DFT results

DFT (PBEsol) gives Sc6PtTe2 (P-62m) a bulk elastic modulus of 83 GPa.
DFT (r2SCAN) predicts that Nb4Ru5Cu (C2/m) has a bulk elastic modulus of 241 GPa.
DFT (PBEsol) gives CuInBr4 (I-4) a bulk elastic modulus of 8 GPa.
MACE-MPA-0 (machine-learned potential) predicts that Sn4PbSi3 (Amm2) has a bulk elastic modulus of 43 GPa.
SevenNet-l3i5 (machine-learned potential) gives Ti4Mo3 (C2/m) a bulk elastic modulus of 165 GPa.
PET-MAD-S 1.6 (machine-learned potential) gives GaSeS (Pmna) a bulk elastic modulus of 30 GPa.
SevenNet-l3i5+D3(BJ) (machine-learned potential) gives AuScO2 (R-3m) a bulk elastic modulus of 138 GPa.
rVV10 gives HfSeTe (P3m1) a bulk elastic modulus of 31 GPa.